Q: What does ωB97M-V/SMD//B3LYP-D4 give for HF2⁻-induced Si–N bond scission at the Si(OH)2-NH unit of the silicon nitride model ring Si(OH)2NH(SiH2NH)2 in water (3 additional explicit water molecules, 1 M etchant, associative mechanism) (remark: this method missed its lab check; ωB97M-V's Si-N barriers are far below those from measured etch rates)?
A: The Δ‡G at 25 °C (greatest increase from the reactants or any preceding local minimum) is 57.5 kJ mol⁻¹, the log10 k (Eyring, per bond, k in s⁻¹, 25 °C, 1 M etchant) is 2.7 and the log_10 of the per-bond second-order Eyring rate constant (M⁻¹ s⁻¹) at 25 °C in the dilute limit is 2.7.

Q: What does r²SCAN-D4/SMD//B3LYP-D4 give for Ge-H bond oxidation by aqueous HO2⁻ (SiGe cluster model GeH2(SiH3)-H) (3 extra explicit waters, c(etchant) = 1 mol/L, oxidation in one step) (remark: this method missed its lab check; B3LYP-D4 and ωB97M-V disagree, so the saddle may be misplaced; ωB97M-V's barriers for Ge and SiGe are far above those from measured etch rates)?
A: The Δ‡G at 25 °C (greatest increase from the reactants or any preceding local minimum) is 81.8 kJ mol⁻¹ and the log10 k (Eyring, per bond, k in s⁻¹, 25 °C, 1 M etchant) is -1.5.

Q: What does LC-ωPBE-D3(BJ)/SMD//B3LYP-D4 give for water attack on cluster-modeled SnO2 (Sn(OH)3-OSn(OH)3) with Sn-O bond rupture in aqueous solution (1 further explicit water, in pure water, hydrolysis) (remark: this method missed its lab check; the metal has fewer neighbors than in many solids, so may react far more easily than its film; the metal may hold too few waters; ωB97M-V's barriers on metals are below measured ones; forms with a further bridge, which can be much lower, were left out)?
A: The Δ‡G at 25 °C (greatest increase from the reactants or any preceding local minimum) is 32.2 kJ mol⁻¹ and the log10 of the per-bond transition state theory rate in s⁻¹ at 25 °C in pure H2O is 7.2.

Q: What does r²SCAN-D4/SMD//B3LYP-D4 give for the rupture by the aqueous OH⁻ anion of the silicon-silicon bond in the Si(OSiH3)3-SiH3 cluster used to model silicon covered by its native oxide (3 additional explicit water molecules, 1 M etchant, associative mechanism) (remark: this method missed its lab check)?
A: The Δ‡G at 25 °C (greatest increase from the reactants or any preceding local minimum) is 38.3 kJ mol⁻¹ and the log10 k (Eyring, per bond, k in s⁻¹, 25 °C, 1 M etchant) is 6.1.